Calculated properties

compound & symmetry & method & remark & enthalpy of formation [eV per atom] \\
\hline
Ru$_2$CoSn & #221 & optB88-vdW & doubtful: it includes the strain energy of another functional's geometry & 0.24 \\
In4AlSb5 & R3m & DFT-PBEsol & - & -0.07 \\
Au2Ga2S3Se & Pm & DFT-PBE & - & -0.18 \\
SbSeBr & Pnma & DFT (LDA) & doubtful: it includes the strain energy of another functional's geometry & -0.57 \\